First-principles data

Q: What does r²SCAN-D4//PBE0-D3(BJ) give for the gas-phase reaction BMe2(OH) → BMe2 + OH (remark: not checked against measurements)?
A: The bond dissociation enthalpy at 298 K is 596.5 kJ/mol.

Q: What does HSE06-D3(BJ)//r²SCAN+rVV10 with a ωB97M-V cluster correction give for the etch step (*Si)2SiF2 + H2O(g) → (*Si)SiF2(OH) + *SiH (H2O breaking the Si-Si back bond; once the site has reacted with 1 F2) on Si(111), with one F on each top Si atom (1.15 nm² cell) (remark: r2SCAN+rVV10 missed its lab check on barriers; a higher saddle may lie on the way; an adsorbed atom starts beneath the surface; the saddle covers only a later part of the step)?
A: The activation barrier (from the adsorbed state) is 0.94 eV, the transition-state energy (relative to the separated reactants) is 0.62 eV and the overall barrier (largest rise from any state to a later one) is 0.94 eV.

Task: estimate the r²SCAN-D4//rev-vdW-DF2 result for the sublimation Sn2(NEt2)2(Me)4Cl2(s) → Sn2(NEt2)2(Me)4Cl2(g) (molecular solid, C2/c, 4 f.u. per primitive cell) (remark: the same calculation in rev-vdW-DF2 missed its lab check on differences between like compounds).
Answer: static sublimation energy (no vibrations) 133.0 kJ/mol, sublimation enthalpy at 298 K (estimated as the static energy minus 2RT) 128.0 kJ/mol and D4 dispersion part of the static sublimation energy 73.8 kJ/mol

Task: estimate the r²SCAN+rVV10 result for a Si atom (in H7NSi3; bonded to 2 H and N, and to Ni of the surface) of reacted trisilylamine (split into H7NSi3 (on Ni and Si), H (on Si) and H (on Ni)) on bare, unpassivated NiSi(010) (space group No. 62, Pnma setting, b shortest) (adsorbed at an areal density of 0.89/nm²) (remark: the thin slab distorts; the surface is metastable, as it has a lower form; other products may be lower).
Answer: bond length Si-H 1.49 Å, bond length Si-N 1.88 Å, bond length Si-Ni (to the surface) 2.23 Å and height above the adsorbate-free surface's top heavy atom 2.1 Å